oxygen interstitial (O_i) in amorphous In-Zn oxide with In:Zn = 5:1, charge -2, as an oxide ion, with O bonded to In at 2.01 Å, In at 2.09 Å, In at 2.09 Å / r2SCAN meta-GGA (remark: a learned potential made the glass) / highest defect-mode frequency in the harmonic, fixed-host approximation: 660 cm⁻¹ / Bader effective charge of that O: -1.25 e
β-Si3N4(0001) with 6.0 NH2/nm² and 6.0 NH/nm², band of the Si-N stretch of NH2 bonded to Hf and Si (3 modes per cell) at the reacting site after the step N-H* + HfI4 → N-HfI3* + HI, 1.5 nm² surface cell / rev-vdW-DF2 (remark: the product may have lower forms) / average length of the bonds undergoing the stretching vibration: 1.769 angstrom
4H-SiC (P63mc), F on C's site next to vanadium (V, which isn't a vacancy) on Si's site, 4H polytype, charge +1, spin 3/2, on the hexagonal site of C and the quasi-cubic site of Si, about C1 symmetry, nucleus: C with 3 Si at 1.85 to 1.86 Å and 1 V at 2.03 Å, 2.03 Å from the atom with the most spin / HSE06 hybrid DFT (remark: this charge is never the stable one; a state with opposed spins is lower; the ground state is unsure) / ¹³C isotropic hyperfine parameter a_iso: -11.0 MHz / b(¹³C) (where A∥ = a + 2b): 0.25 MHz / spin density integrated over the atom's Voronoi cell: -0.012 electrons / spin-up minus spin-down s occupation in the atom's PAW sphere: -0.005 electrons / net p-electron spin within the atom's projector augmented-wave sphere: -0.025 electrons
bare molybdenum (110) substrate, band of the symmetric Mo-Cl stretch of Cl bonded to two Mo (one mode per cell) at the reacting site after the step MoCl5 → MoCl4* + Cl*, 1.1 nm² surface cell / DFT (PBEsol) (remark: such values missed their lab check in r2SCAN+rVV10; the product may have lower forms) / harmonic frequency ω: 313 cm⁻¹